DFT results

Crystal  Space group  System  expt.  Theory  Remark  Result
Mg3Zn2Se5  R-3m  -  -  DFT-PBEsol  -  calculated smallest direct gap 0.974 eV
ScInN2  P4/nmm  +0.75% biaxial strain in the (001) plane  -  DFT-HSE06  -  calculated smallest direct gap 1.728 eV
CdS  P42/mnm  -  CdS (hexagonal, P63mc): band gap = 2.42 eV  DFT-HSE06  -  calculated smallest direct gap 2.295 eV
Na2PbGeSe4  Cm  +2.25% biaxial strain in the (010) plane  -  LC-ωPBE  -  calculated smallest direct gap 6.791 eV
AgCd2AlTe4  I-42m  +1.5% biaxial strain in the (001) plane  -  DFT-HSE06  -  calculated smallest direct gap 1.702 eV; energy relative to the unstrained cell 1.983 meV/atom; mean in-plane stress, positive in tension 0.632 GPa
selenium tetrafluoride  P2_1  at 2 GPa  -  SCAN0  -  calculated smallest direct gap 6.803 eV
In3P2Sb  I-4m2  at 3 GPa  -  PBEsol+D3(BJ)  doubtful: the gap is so narrow that the bands may be crossed or inverted  calculated smallest direct gap 0.017 eV
HfSn3O8  P2/m  -  -  DD-PBE0  -  calculated smallest direct gap 4.089 eV